Within DFT-PBEsol, tetragonal Sr2RuSnO6 (I4/m) (under uniaxial strain of -1.6% in the [001] direction) is found to have a DOS near E$_{F}$ (about ±0.2 eV) of 0.467 states/eV per atom, a spin polarization around the Fermi energy of -99.46 %, a maximum spin magnetic moment on a single atom of 1.375 μ_B, a strain energy of 2.548 meV per atom and a uniaxial stress (tension positive) of -4.153 GPa.

ordered Ta$_{0.5}$Nb$_{0.5}$VN$_{2}$ (Pmm2, no. 25) (+1% isotropic strain within the (001) plane) was studied in PW91 (remark: doubtful), where its DOS near E$_{F}$ (about ±0.2 eV) equals 0.114 states/eV per atom.

Si$_{2}$CGe (Pmn2$_{1}$, no. 31) (+0.75% isotropic strain within the (001) plane) was studied in DFT-PBE, where its DOS near E$_{F}$ (about ±0.2 eV) equals 0.122 states/eV per atom.

Within DFT-r2SCAN, Ti$_{3}$Ni$_{3}$Al$_{2}$ (Pm, no. 6) (uniaxial strain ε = +1% along [001]) is found to have a DOS near E$_{F}$ (about ±0.2 eV) of 0.819 states/eV per atom.